Computed values

When the (001) surface plane of WHg<sub>2</sub>TlF<sub>6</sub> (Immm, #71) (slab thickness = 9.7 Å) is calculated with r²SCAN, the WF is 3.96 eV. When CuAl<sub>7</sub> (P1, #1) is calculated with PBEsol+D3, the electronic DOS in a window of about ±0.4 eV centered on the Fermi energy is 0.355 states/eV per atom. When the (010) surface plane of LaPTe (Pnma, #62) (slab thickness = 4.0 Å) is calculated with optPBE-vdW, the theoretical band gap is 0.68 eV. When the (100) surface plane of Cr<sub>2</sub>As (P4/nmm, #129) (slab thickness = 8.7 Å) is calculated with LDA (remark: doubtful), the electronic DOS in a window of about ±0.2 eV centered on the Fermi energy is 1.122 states/eV per atom, the spin polarization ratio near the Fermi energy is 8.87 % and the maximum site-projected spin moment is 2.604 μB. When a neutral tin vacancy (V<sub>Sn</sub>) (site 2 of 2) in PbCdSn<sub>2</sub>Se<sub>4</sub> (Pm, #6) (pure-element reservoirs, 32-atom supercell) is calculated with HSE (remark: doubtful: it includes the strain energy of another functional's geometry), the ΔE<sub>f</sub> is 0.37 eV. When ScAuGa (P-62m, #189) is calculated with HSE, the incompressibility is 114 GPa. We ran r2SCAN+rVV10 on the (10-10) surface of Co3AuSn2 (P-3m1) (14.9 Å film) and found that its WF is 4.48 eV. When the (001) surface plane of WRh<sub>2</sub> (I4<sub>1</sub>/amd, #141) (slab thickness = 22.9 Å) is calculated with LDA (remark: doubtful: it includes the strain energy of another functional's geometry), the E<sub>surf</sub> is 3.63 J/m².